{"formula": "tetragonal Br1 Fe2 P1", "sg": "P4mm, No. 99", "case": "(110)-layered antiferromagnetic order", "xc": "PBE+D3(BJ)", "DOS within ~0.4 eV of EF [states/eV per atom]": 0.852, "maximum site-projected spin moment [μB]": 1.688, "ΔE relative to the FM-initialized calculation [meV per Fe atom]": 51.79}
{"formula": "orthorhombic hafnium niobium oxide (HfNb₃O₈)", "sg": "Immm, No. 71", "xc": "PBE", "DOS within ~0.4 eV of EF [states/eV per atom]": 0.484}
{"formula": "monoclinic Ge3 Si5 Ti8", "sg": "P2/m, No. 10", "case": "+2% [001] uniaxial strain", "xc": "PBEsol", "DOS within ~0.4 eV of EF [states/eV per atom]": 0.574, "elastic strain energy [meV per atom]": 2.616, "uniaxial stress (tension positive) [GPa]": 3.135}
{"formula": "monoclinic lithium gold chloride (Li₂Au₃Cl₆)", "sg": "C2/m, No. 12", "case": "P = 4.5 GPa", "xc": "PBEsol+D3(BJ)", "remark": "doubtful", "DOS within ~0.4 eV of EF [states/eV per atom]": 0.333}